First-principles data

According to r²SCAN, an ordered substitutional alloy with W occupying 1/16 of the Ru sites in Ru (P6_3/mmc, No. 194) (P-6m2 Ru15W cell, zero net charge, [0001] tensile loading, transverse and shear stresses relaxed) has an E_strain at tensile strain ε = 14.1% of 349.9 meV/atom, an E_strain at tensile strain ε = 14.4% of 360.5 meV/atom and an E_strain at tensile strain ε = 15% of 381.5 meV/atom.

At the r²SCAN level, an ordered alloy with F on 1 of 8 N sites in TiN (Fm-3m) (neutral Ti8N7F cell of symmetry Fm-3m, in tension along [100], other stresses relaxed) shows an E_strain at tensile strain ε = 1% of 1.4 meV/atom, an E_strain at tensile strain ε = 2.5% of 8.2 meV/atom, an E_strain at tensile strain ε = 5% of 29.3 meV/atom, an E_strain at tensile strain ε = 7.5% of 59.5 meV/atom, an E_strain at tensile strain ε = 10% of 95.4 meV/atom and an E_strain at tensile strain ε = 12.5% of 133.7 meV/atom.

According to GGA-PBEsol, cubic Ni3Al (Pm-3m, No. 221) (L1_2 phase, under uniaxial tensile stress along [100]) has an E_strain at tensile strain ε = 1% of 0.5 meV/atom, an E_strain at tensile strain ε = 2.5% of 3.3 meV/atom, an E_strain at tensile strain ε = 5% of 12.9 meV/atom, an E_strain at tensile strain ε = 7.5% of 29.3 meV/atom and an E_strain at tensile strain ε = 10% of 52.3 meV/atom.

At the r²SCAN level, BaF2 (Fm-3m) (fluorite-type structure, in tension along [110], other stresses relaxed) shows an E_strain at tensile strain ε = 1% of 0.4 meV/atom, an E_strain at tensile strain ε = 2.5% of 2.6 meV/atom, an E_strain at tensile strain ε = 5% of 10.0 meV/atom, an E_strain at tensile strain ε = 7.5% of 21.9 meV/atom, an E_strain at tensile strain ε = 10% of 37.7 meV/atom and an E_strain at tensile strain ε = 12.5% of 56.8 meV/atom.

According to r²SCAN, hexagonal InP (P6_3mc, No. 186) (WZ, (0001)[1-100] shear loading, other σij = 0) has an E_strain at shear strain γ = 1.4% of 0.4 meV/atom, an E_strain at shear strain γ = 3.5% of 2.8 meV/atom, an E_strain at shear strain γ = 7% of 11.0 meV/atom, an E_strain at shear strain γ = 10.5% of 24.5 meV/atom, an E_strain at shear strain γ = 14% of 42.9 meV/atom and an E_strain at shear strain γ = 17.5% of 65.8 meV/atom.

According to r²SCAN, cubic CoAl (Pm-3m, No. 221) (pure shear stress on the (110) plane in the [1-11] direction) (remark: run without spin, though a magnetic state lies lower at the highest stress) has an E_strain at shear strain γ = 21% of 140.1 meV/atom, an E_strain at shear strain γ = 24.5% of 178.2 meV/atom, an E_strain at shear strain γ = 28% of 216.4 meV/atom and an E_strain at shear strain γ = 31.5% of 254.1 meV/atom.